Simulation summary

| formula | space group | functional | result |
|---|---|---|---|
| ScPd2Zn | P4/mmm | r²SCAN | nearest-neighbour bond length d(Pd–Zn) 2.71 Å; nearest-neighbour bond length d(Sc–Pd) 2.79 Å |
| Fe2Rh3Cu | P4/mmm, #123 | r²SCAN | nearest-neighbour bond length d(Fe–Rh) 2.54 Å; nearest-neighbour bond length d(Rh–Cu) 2.58 Å |
| Pd4PtAg5 | P-1, #2 | r²SCAN | shortest Pd–Pd bond length 2.75 Å; nearest-neighbour bond length d(Pd–Ag) 2.79 Å; nearest-neighbour bond length d(Pd–Pt) 2.79 Å; shortest Ag–Ag bond length 2.82 Å |
| K2Sn(OH)6 (potassium stannate trihydrate) | R-3, #148 | r²SCAN | nearest-neighbour bond length d(O–H) 0.98 Å; nearest-neighbour bond length d(Sn–O) 2.07 Å; nearest-neighbour bond length d(K–O) 2.77 Å |
| USe2Cl | Cmcm, #63 | r2SCAN+rVV10 | nearest-neighbour bond length d(U–Cl) 2.72 Å; nearest-neighbour bond length d(U–Se) 2.83 Å |
| TiRhPdIn | F-43m | r²SCAN | nearest-neighbour bond length d(Rh–In) 2.75 Å; nearest-neighbour bond length d(Ti–Pd) 2.75 Å; nearest-neighbour bond length d(Ti–Rh) 2.75 Å |
| Y6PtBi2 | P-62m, #189 | r2SCAN+rVV10 | nearest-neighbour bond length d(Y–Pt) 2.89 Å; nearest-neighbour bond length d(Y–Bi) 3.26 Å |
| BaRh2Sn | P63/mmc | r²SCAN | nearest-neighbour bond length d(Rh–Sn) 2.66 Å; nearest-neighbour bond length d(Ba–Rh) 3.16 Å |
| BaB2S4 | R-3c | r2SCAN+rVV10 | nearest-neighbour bond length d(B–S) 1.79 Å; nearest-neighbour bond length d(Ba–S) 3.14 Å |
| VGeAs | P4/nmm, #129 | r²SCAN | shortest Ge–Ge bond length 2.46 Å; nearest-neighbour bond length d(V–As) 2.62 Å |
| CaZn3O4 | Amm2, #38 | r²SCAN | nearest-neighbour bond length d(Zn–O) 1.91 Å; nearest-neighbour bond length d(Ca–O) 2.20 Å |
| Sc8NiSn2 | C2/m | r²SCAN | nearest-neighbour bond length d(Sc–Ni) 2.50 Å; nearest-neighbour bond length d(Sc–Sn) 2.96 Å |
| Ce(SeO3)2 | P21/c, #14 | r²SCAN | nearest-neighbour bond length d(Se–O) 1.68 Å; nearest-neighbour bond length d(Ce–O) 2.26 Å |
| Pt4AuZn | P4/mmm, #123 | r²SCAN | nearest-neighbour bond length d(Pt–Zn) 2.66 Å; shortest Au–Au bond length 2.79 Å; shortest Pt–Pt bond length 2.79 Å |
| Pu2OBr3 | C2/m | r2SCAN+rVV10 | nearest-neighbour bond length d(Pu–O) 2.33 Å; nearest-neighbour bond length d(Pu–Br) 2.98 Å |
| KGe(CO3)(PO4) | P21, #4 | r²SCAN | nearest-neighbour bond length d(C–O) 1.22 Å; nearest-neighbour bond length d(P–O) 1.52 Å; nearest-neighbour bond length d(Ge–O) 1.83 Å; nearest-neighbour bond length d(K–O) 2.73 Å |
| Sr2Ag4AlSn3 | P-4m2, #115 | r²SCAN | nearest-neighbour bond length d(Ag–Sn) 2.73 Å; nearest-neighbour bond length d(Ag–Al) 2.75 Å; nearest-neighbour bond length d(Sr–Sn) 3.48 Å |
| Li2NdReN4 | Pmn21, #31 | r²SCAN | nearest-neighbour bond length d(Re–N) 1.81 Å; nearest-neighbour bond length d(Li–N) 2.00 Å; nearest-neighbour bond length d(Nd–N) 2.44 Å |
| Rb2CeSe3 | C2/m, #12 | r2SCAN+rVV10 | nearest-neighbour bond length d(Ce–Se) 2.88 Å; nearest-neighbour bond length d(Rb–Se) 3.25 Å |
| Sc8CO3N4 | R-3m | r²SCAN | nearest-neighbour bond length d(Sc–N) 2.21 Å; nearest-neighbour bond length d(Sc–C) 2.24 Å; nearest-neighbour bond length d(Sc–O) 2.27 Å |
| Co2MnSe4 | Fd-3m, #227 | r²SCAN | nearest-neighbour bond length d(Co–Se) 2.40 Å; nearest-neighbour bond length d(Mn–Se) 2.47 Å |
| Y2PdPt | Pmn21 | r²SCAN | nearest-neighbour bond length d(Y–Pd) 2.88 Å; nearest-neighbour bond length d(Pd–Pt) 2.89 Å; nearest-neighbour bond length d(Y–Pt) 2.91 Å |
| V4N3 | I4/mmm, #139 | r²SCAN | nearest-neighbour bond length d(V–N) 1.99 Å |
| Ag4Au4Sn | I4/mmm, #139 | r²SCAN | nearest-neighbour bond length d(Ag–Au) 2.88 Å; nearest-neighbour bond length d(Au–Sn) 2.90 Å |
| YPtGe | Imm2 | r²SCAN | nearest-neighbour bond length d(Pt–Ge) 2.54 Å; nearest-neighbour bond length d(Y–Pt) 2.94 Å; nearest-neighbour bond length d(Y–Ge) 2.99 Å |
| Fe4CoPtSi2 | P-4m2, #115 | r²SCAN | nearest-neighbour bond length d(Fe–Co) 2.42 Å; shortest Fe–Fe bond length 2.42 Å; nearest-neighbour bond length d(Fe–Si) 2.44 Å; nearest-neighbour bond length d(Pt–Si) 2.52 Å |
| NbPd5As | P4/mmm, #123 | r²SCAN | nearest-neighbour bond length d(Pd–As) 2.54 Å; nearest-neighbour bond length d(Nb–Pd) 2.79 Å; shortest Pd–Pd bond length 2.79 Å |
| CuC8H16S4I | I4, #79 | r2SCAN+rVV10 | nearest-neighbour bond length d(C–H) 1.09 Å; nearest-neighbour bond length d(C–S) 1.81 Å; nearest-neighbour bond length d(Cu–S) 2.47 Å; nearest-neighbour bond length d(Cu–I) 2.62 Å |
| Ba4BiSbAt2 | P2/m, #10 | r2SCAN+rVV10 | nearest-neighbour bond length d(Ba–Sb) 3.43 Å; nearest-neighbour bond length d(Ba–Bi) 3.46 Å; nearest-neighbour bond length d(Ba–At) 3.77 Å |
| RbTe2F9 | P-1 | r2SCAN+rVV10 | nearest-neighbour bond length d(Te–F) 1.88 Å; nearest-neighbour bond length d(Rb–F) 2.80 Å |
| Cs4YAc3O8 | R-3m, #166 | r²SCAN | nearest-neighbour bond length d(Y–O) 2.38 Å; nearest-neighbour bond length d(Ac–O) 2.52 Å; nearest-neighbour bond length d(Cs–O) 3.13 Å |
| Sc3Zr3TaN8 | R-3m, #166 | r²SCAN | nearest-neighbour bond length d(Ta–N) 2.10 Å; nearest-neighbour bond length d(Sc–N) 2.25 Å; nearest-neighbour bond length d(Zr–N) 2.25 Å |